{"formula": "ordered Cs1.5Rb0.5CdH4", "sg": "No. 164", "xc": "hybrid DFT (HSE06)", "computed band gap [eV]": 4.5}